{"compound": "InRh₈Y₃", "space_group": "R3m", "method": "r2SCAN", "reflectance (λ = 450 nm) [%]": 58, "reflectance (λ = 550 nm) [%]": 67, "reflectance (λ = 633 nm) [%]": 70, "reflectance (λ = 650 nm) [%]": 70}
{"compound": "AlRuCoMn", "space_group": "F4̄3m", "method": "r2SCAN", "reflectance (λ = 450 nm) [%]": 52, "reflectance (λ = 550 nm) [%]": 52, "reflectance (λ = 633 nm) [%]": 53, "reflectance (λ = 650 nm) [%]": 52}
{"compound": "Al₆CrZr", "space_group": "P4/mmm", "method": "r2SCAN", "reflectance (λ = 450 nm) [%]": 56, "reflectance (λ = 550 nm) [%]": 51, "reflectance (λ = 633 nm) [%]": 52, "reflectance (λ = 650 nm) [%]": 52}
{"compound": "BeRu₂Ta", "space_group": "Fm3̄m", "method": "r2SCAN", "reflectance (λ = 450 nm) [%]": 47, "reflectance (λ = 550 nm) [%]": 50, "reflectance (λ = 633 nm) [%]": 48, "reflectance (λ = 650 nm) [%]": 47}
{"compound": "In₄Ir₄Sr₃", "space_group": "I4̄3m", "method": "r2SCAN", "reflectance (λ = 450 nm) [%]": 33, "reflectance (λ = 550 nm) [%]": 52, "reflectance (λ = 633 nm) [%]": 54, "reflectance (λ = 650 nm) [%]": 53}
{"compound": "Ru₂Ta₆Ti", "space_group": "C2/m", "method": "r2SCAN", "reflectance (λ = 450 nm) [%]": 58, "reflectance (λ = 550 nm) [%]": 60, "reflectance (λ = 633 nm) [%]": 59, "reflectance (λ = 650 nm) [%]": 59}
{"compound": "NiSmSb₂", "space_group": "P4/nmm", "method": "r2SCAN", "reflectance (λ = 450 nm) [%]": 51, "reflectance (λ = 550 nm) [%]": 42, "reflectance (λ = 633 nm) [%]": 48, "reflectance (λ = 650 nm) [%]": 50}
{"compound": "Ag₅Ir₂La₄", "space_group": "P2/m", "method": "r2SCAN", "reflectance (λ = 450 nm) [%]": 47, "reflectance (λ = 550 nm) [%]": 52, "reflectance (λ = 633 nm) [%]": 56, "reflectance (λ = 650 nm) [%]": 56}
{"compound": "Sn₃Sr₂", "space_group": "Immm", "method": "r2SCAN", "reflectance (λ = 450 nm) [%]": 51, "reflectance (λ = 550 nm) [%]": 49, "reflectance (λ = 633 nm) [%]": 46, "reflectance (λ = 650 nm) [%]": 46}
{"compound": "Ru₂YBC", "space_group": "Cmcm", "method": "r2SCAN", "reflectance (λ = 450 nm) [%]": 51, "reflectance (λ = 550 nm) [%]": 53, "reflectance (λ = 633 nm) [%]": 54, "reflectance (λ = 650 nm) [%]": 55}
{"compound": "SnTa₄C₂As", "space_group": "P6̄m2", "method": "r2SCAN", "reflectance (λ = 450 nm) [%]": 49, "reflectance (λ = 550 nm) [%]": 51, "reflectance (λ = 633 nm) [%]": 53, "reflectance (λ = 650 nm) [%]": 55}
{"compound": "AlCuCoTa", "space_group": "F4̄3m", "method": "r2SCAN", "reflectance (λ = 450 nm) [%]": 45, "reflectance (λ = 550 nm) [%]": 55, "reflectance (λ = 633 nm) [%]": 55, "reflectance (λ = 650 nm) [%]": 54}
{"compound": "Ga₅CoNb", "space_group": "P4/mmm", "method": "r2SCAN", "reflectance (λ = 450 nm) [%]": 47, "reflectance (λ = 550 nm) [%]": 49, "reflectance (λ = 633 nm) [%]": 49, "reflectance (λ = 650 nm) [%]": 49}
{"compound": "Rh2ZrGa", "space_group": "Fm-3m", "method": "r2SCAN", "reflectance (λ = 450 nm) [%]": 45, "reflectance (λ = 550 nm) [%]": 37, "reflectance (λ = 633 nm) [%]": 48, "reflectance (λ = 650 nm) [%]": 48}
{"compound": "TiCuB", "space_group": "Cmcm", "method": "r2SCAN", "reflectance (λ = 450 nm) [%]": 48, "reflectance (λ = 550 nm) [%]": 51, "reflectance (λ = 633 nm) [%]": 49, "reflectance (λ = 650 nm) [%]": 49}
{"compound": "Sn₃AlPd₄La₂", "space_group": "P4̄m2", "method": "r2SCAN", "reflectance (λ = 450 nm) [%]": 37, "reflectance (λ = 550 nm) [%]": 52, "reflectance (λ = 633 nm) [%]": 53, "reflectance (λ = 650 nm) [%]": 54}